{"formula": "orthorhombic GaSrBaGe", "sg": "Amm2", "xc": "PBEsol", "calculated electronic band gap [eV]": 0.0}
{"formula": "orthorhombic CuWNbTi", "sg": "Pmmm", "xc": "r2SCAN+SOC", "calculated electronic band gap [eV]": 0.0}
{"formula": "cubic AlCoIrZr", "sg": "F-43m", "case": "under biaxial strain of -1.2% in the (001) plane", "xc": "HSE06", "remark": "without LO-TO splitting", "top zone-centre optical mode [1/cm]": 292}
{"formula": "rhombohedral GaZn3ScO6", "sg": "R3m", "xc": "PBEsol", "remark": "without LO-TO splitting", "top zone-centre optical mode [1/cm]": 639}
{"formula": "hexagonal AlZr4AsN2", "sg": "P-6m2", "xc": "PBEsol", "room-temperature resistivity [μΩ-cm]": 40}
{"formula": "tetragonal SnPd5Y", "sg": "P4/mmm", "xc": "WC", "cell volume per atom [Å³ per atom]": 18}
{"formula": "hexagonal W2YB6", "sg": "P6/mmm", "xc": "optB86b-vdW", "cell volume per atom [Å³ per atom]": 10}
{"formula": "LaTi2InC", "sg": "P4/mmm", "xc": "SCAN+rVV10", "calculated electronic band gap [eV]": 0.0}
{"formula": "orthorhombic ordered Hg0.25Mg0.75Te", "sg": "Amm2", "case": "under uniaxial strain of -2% in the [001] direction", "xc": "HSE06", "calculated electronic band gap [eV]": 1.7}
{"formula": "monoclinic GaInS2Se", "sg": "Cm", "xc": "PBEsol", "remark": "without LO-TO splitting", "top zone-centre optical mode [1/cm]": 321}
{"formula": "hexagonal RbBrF2", "sg": "P63/mmc", "case": "under +2.25% shear between [0001] and [1-100]", "xc": "PBEsol", "remark": "without LO-TO splitting", "top zone-centre optical mode [1/cm]": 507}
{"formula": "tetragonal ZnRu2Zr", "sg": "P4/mmm", "xc": "HSE06", "D(E) averaged from about 0.2 eV below to about 0.2 eV above E_F [states/eV per atom]": 0.588, "average Fermi velocity [10⁵ m/s]": 5.024, "Hill shear modulus [GPa]": 86.38, "Young's modulus E in the Hill approximation [GPa]": 225.9, "elastic modulus C11 [GPa]": 293.7, "elastic modulus C12 [GPa]": 148.3}
{"formula": "monoclinic Zn2Ca2S3Se", "sg": "Pm", "xc": "PET-OMat-S (machine-learned potential)", "cell volume per atom [Å³ per atom]": 25}
{"formula": "YWO4", "sg": "C2/c", "xc": "MACE-MPA-0 (machine-learned potential)", "cell volume per atom [Å³ per atom]": 13}
{"formula": "Cu2In2Sn", "sg": "P-3m1", "xc": "GAM", "remark": "doubtful: it relaxed to a cell whose proportions differ from the given one's by over 8%", "cell volume per atom [Å³ per atom]": 22}
{"formula": "monoclinic Ga4Al4P3As4Sb", "sg": "Pm", "xc": "PBEsol", "bulk modulus B [GPa]": 73}
{"formula": "trigonal Al2B", "sg": "P-3m1", "case": "lattice fixed to that of Al2C", "xc": "r2SCAN+D3(BJ)", "lowest Γ-point phonon frequency excluding acoustic modes (imaginary reported as negative) [1/cm]": 289.2}
{"formula": "tetragonal Lu2NBi", "sg": "P4/nmm", "case": "lattice fixed to that of La2NBi", "xc": "MACE-MPA-0 (machine-learned potential)", "lowest Γ-point phonon frequency excluding acoustic modes (imaginary reported as negative) [1/cm]": 31.28}
{"formula": "tetragonal GaHg2CuS4", "sg": "I-4", "xc": "HSE06", "CBM effective mass [mₑ]": 0.12}
{"formula": "Cd2Hg4STe5", "sg": "P3m1", "case": "+1.5% uniaxial strain along [1-100], other dimensions held", "xc": "r2SCAN", "remark": "without LO-TO splitting", "top zone-centre optical mode [1/cm]": 259}
{"formula": "monoclinic Hg3CdSSeTe2", "sg": "Cm", "xc": "HSE06", "remark": "doubtful: it includes the strain energy of another functional's geometry", "alloy formation enthalpy from the P-42m parent compounds Cd4SSeTe2 and Hg4SSeTe2 [meV per atom]": 6.458}
{"formula": "tetragonal AlNi6Si", "sg": "P4/mmm", "xc": "HSE06", "remark": "doubtful; without LO-TO splitting", "top zone-centre optical mode [1/cm]": 340}
{"formula": "rhombohedral InScLa2O6", "sg": "R-3", "case": "lattice fixed to that of La2AlInO6", "xc": "CAM-B3LYP", "calculated direct gap E_g,dir [eV]": 9.750}
{"formula": "rhombohedral zinc metastannate (ZnSnO3)", "sg": "R-3", "case": "lattice fixed to that of ZnTiO3", "xc": "HSE06+BSE", "BSE refractive index at 589 nm": 2.024}